Calculated properties

Q: What does HSE06 give for NdTiO$_{3}$Cl [C2/m, no. 12]?
A: The volumetric mass density is 4.78 g/cm³ and the ΔE vs. competing phases is 5 meV per atom.

Q: What does r²SCAN+U give for BaMn(PO$_{4}$)$_{2}$ [C2/m, no. 12]?
A: The volumetric mass density is 4.05 g/cm³ and the ΔE vs. competing phases is -35 meV per atom.

Task: estimate the revTPSS result for NbGe2 [P6222].
Answer: volumetric mass density 8.32 g/cm³ and electronic density of states at the Fermi level N(E$_{F}$) 0.50 per eV per atom
In experiments on it, the density is 8.2 g/cm³ (CrSi2 type, x-ray density).

Task: estimate the r²SCAN result for HfTi$_{2}$O$_{6}$ [Cm, no. 8] (no spin).
Answer: volumetric mass density 5.98 g/cm³ and cohesive energy 7.09 eV atom⁻¹